First-principles data

| Compound | Space group | System | Functional | Remark | Substitutional energy [eV] |
|---|---|---|---|---|---|
| Ti<sub>3</sub>GeO<sub>8</sub> | No. 115 | point defect Nb<sub>Ti</sub> (site 1 of 2), sublattice concentration 1/12 | DFT (PBEsol) | - | 1.51 |
| Hf<sub>2</sub>Nb<sub>2</sub>WC<sub>5</sub> | No. 160 | point defect B<sub>C</sub> (next to 3 Hf and 3 W), sublattice concentration 1/20 | r2SCAN meta-GGA | - | 0.15 |
| SrCu<sub>2</sub>SnSb<sub>2</sub> | No. 164 | point defect P<sub>Sb</sub>, sublattice concentration 1/8 | HSE06 hybrid DFT | - | 0.00 |
| Y4Zn3Al | Pmmm | Ca substituting for Y (next to 2 Al and 6 Zn), 1 in 16 | r2SCAN meta-GGA | - | 0.37 |
| CaF2-type nickel disilicide | - | point defect Rh<sub>Ni</sub>, sublattice concentration 1/8 | DFT (PBEsol) | - | -0.42 |
| Ga<sub>3</sub>AlAs<sub>4</sub> | No. 4 | point defect Cd<sub>Ga</sub> (site 3 of 3), sublattice concentration 1/12 | PBEsol+D3(BJ) | doubtful: it includes the strain energy of another functional's geometry | 0.75 |
| Ni<sub>6</sub>Zn<sub>2</sub>N | No. 123 | point defect In<sub>Zn</sub>, sublattice concentration 1/8 | vdW-DF3-opt1 | doubtful: it includes the strain energy of another functional's geometry | 0.37 |
| Ti<sub>3</sub>TaMo<sub>8</sub> | No. 71 | point defect Cr<sub>Mo</sub> (next to 9 Mo, 2 Ta and 3 Ti), sublattice concentration 1/24 | HSE06 hybrid DFT | - | 1.47 |
| thortveitite-type scandium digermanate | No. 12 | point defect Ru<sub>Ge</sub>, sublattice concentration 1/6 | DFT-LDA | doubtful: it includes the strain energy of another functional's geometry | 3.68 |
| GaAl<sub>5</sub>As<sub>5</sub>Sb | No. 6 | point defect Sn<sub>As</sub> (site 5 of 5), sublattice concentration 1/20 | r2SCAN meta-GGA | - | 2.52 |
| Li<sub>3</sub>VOF<sub>5</sub> | No. 1 | point defect Fe<sub>V</sub>, sublattice concentration 1/4 | BEEF-vdW | doubtful: it includes the strain energy of another functional's geometry | 4.51 |
| Fe5Co3B8 | Cm | Pd substituting for Co (site 1 of 2), 1 in 6 | r2SCAN meta-GGA | doubtful | 1.07 |
| wurtz-stannite MgCu<sub>2</sub>SiSe<sub>4</sub> | - | point defect Re<sub>Si</sub>, sublattice concentration 1/4 | HSE06 hybrid DFT | doubtful: it includes the strain energy of another functional's geometry | 3.03 |
| BaLa<sub>2</sub>ZnO<sub>5</sub> | No. 140 | point defect Pb<sub>Ba</sub>, sublattice concentration 1/4 | PET-MAD-S 1.6 (machine-learned potential) | - | 4.24 |
| Y2CoS2Te2O14 | P-1 | Lu substituting for Y, 1 in 4 | HSE06 hybrid DFT | doubtful: it includes the strain energy of another functional's geometry | 0.37 |
| BaLaAgS3 | Cmcm | Sb substituting for S (5-fold site), 1 in 18 | r2SCAN meta-GGA | - | 3.15 |
| In3Se4 | R-3m | Pt substituting for In (6-fold site), 1 in 12 | r2SCAN meta-GGA | doubtful: it includes the strain energy of another functional's geometry | 0.51 |
| Ta<sub>2</sub>NbVN<sub>4</sub> | No. 187 | point defect Mo<sub>V</sub>, sublattice concentration 1/4 | DFT (PBEsol) | - | 1.23 |
| Ni<sub>5</sub>CuGe<sub>2</sub> | No. 55 | point defect Bi<sub>Ge</sub>, sublattice concentration 1/8 | r2SCAN+SOC | doubtful: it includes the strain energy of another functional's geometry | 2.43 |
| FeB4 | Pnnm | Al substituting for B (6-fold site), 1 in 32 | GAM | doubtful: it includes the strain energy of another functional's geometry | 3.67 |
| Ba<sub>2</sub>MgB<sub>2</sub>O<sub>6</sub> | No. 166 | point defect Se<sub>O</sub>, sublattice concentration 1/24 | r2SCAN meta-GGA | - | 4.94 |
| BaMgAu<sub>2</sub>Al<sub>2</sub> | No. 164 | point defect La<sub>Ba</sub>, sublattice concentration 1/9 | MS-B86bl | doubtful: it includes the strain energy of another functional's geometry | -0.16 |
| AgAlTe2 | I-42d | Hf substituting for Ag, 1 in 10 | MACE-MPA-0 (machine-learned potential) | - | 1.61 |
| LaNi<sub>6</sub>Si<sub>4</sub> | No. 187 | point defect Ga<sub>Si</sub> (9-fold site), sublattice concentration 1/12 | optB88-vdW | doubtful: it includes the strain energy of another functional's geometry | 0.47 |